Computed values

bulk solid Pt2(CO)2Cl4 (crystalline molecular solid, P42/m symmetry, primitive-cell Z = 2) was studied in r2SCAN+rVV10//rev-vdW-DF2 (remark: the same calculation in rev-vdW-DF2 missed its lab check on differences between like compounds; melting and decomposition are ignored), where its log10 of the vapor pressure in Pa (-25 °C) equals -2.1, its log10 of the vapor pressure in Pa (25 °C) equals 1.0, its log10 of the vapor pressure in Pa (75 °C) equals 3.2 and its sublimation temperature at a vapor pressure of 1 Torr equals 321 K.

bulk solid Os3(CO)10H2 (crystalline molecular solid, P-1 symmetry, primitive-cell Z = 2) was studied in PBE0-D4//rev-vdW-DF2 (remark: the same calculation in rev-vdW-DF2 missed its lab check on differences between like compounds; melting and decomposition are ignored; this method overstates metal-organics' vapor pressures, on average over tenfold), where its log10 of the vapor pressure in Pa (0 °C) equals -2.6, its log10 of the vapor pressure in Pa (25 °C) equals -0.8, its log10 of the vapor pressure in Pa (50 °C) equals 0.6, its log10 of the vapor pressure in Pa (100 °C) equals 2.9 and its sublimation temperature at a vapor pressure of 1 Torr equals 354 K.

Within r2SCAN+rVV10//rev-vdW-DF2, solid Cr(tBu-amd)2(C4H6N3) (C4H6N3 has SMILES Cc1n[n-]c(C)n1) (crystalline molecular solid, C2/c symmetry, primitive-cell Z = 2) (remark: the same calculation in rev-vdW-DF2 missed its lab check on differences between like compounds; melting and decomposition are ignored) is found to have a log10 of the vapor pressure in Pa (25 °C) of -7.5, a log10 of the vapor pressure in Pa (150 °C) of 0.2, a log10 of the vapor pressure in Pa (200 °C) of 2.1, a log10 of the vapor pressure in Pa (250 °C) of 3.6 and a sublimation temperature at a vapor pressure of 1 Torr of 475 K.

solid In2(OtBu)6 (molecular crystal in P-1, 1 formula unit in the primitive cell, disorder replaced by one ordered configuration) was studied in rev-vdW-DF2 (remark: this method missed its lab check on differences between like compounds; melting and decomposition are ignored; this method overstates metal-organics' vapor pressures, on average over tenfold; a very soft mode may overstate the entropy and pressure; this functional's sublimation energies depend on the pseudopotentials), where its log10 of the vapor pressure in Pa (125 °C) equals 0.3.